Simulation summary

At the LDA level, face-centered cubic Rh (uniaxially strained by +2% along [110]) shows a DOS within ~0.2 eV of E<sub>F</sub> of 1.358 states/eV per atom and an avg. Fermi velocity v<sub>F</sub> of 5.922 10⁵ m/s.
At the r2SCAN+rVV10 level, Pb<sub>2</sub>CsF<sub>5</sub> (I4/mmm, No. 139) shows a lowest zone-centre optic mode frequency (negative when imaginary) of 57.31 1/cm.